Simulation summary

Crystal & Symmetry & Method & Mean electron effective mass [electron masses] \\
\hline
HgZn$_{2}$Te$_{3}$ & Cc, #9 & r2SCAN+rVV10 & 0.08 \\
Pb(BF$_{4}$)$_{2}$ & C2/m, #12 & DFT (r2SCAN) & 1.10 \\
AlSnIrO6 & P-31c & DFT (r2SCAN) & 4.50 \\
Tl$_{2}$MnVF$_{6}$ & Fm-3m, #225 & r2SCAN+U & 0.45 \\
C$_{11}$H$_{11}$NO$_{6}$ & P-1, #2 & r2SCAN+rVV10 & 21.00 \\
CoF$_{3}$ (cobaltic fluoride) & C2/c, #15 & r2SCAN+U & 19.00 \\
Sr$_{3}$AsN & Imma, #74 & r2SCAN+rVV10 & 0.42 \\
C$_{14}$H$_{24}$Cu$_{2}$O$_{18}$ & P-1, #2 & r2SCAN+rVV10 & 18.00 \\